| crystal | symmetry | method | hole conductivity effective mass (directional harmonic mean) [m₀] |
|---|---|---|---|
| C5PbSi4 | No. 160 | GFN1-xTB (tight binding) | 1.508 |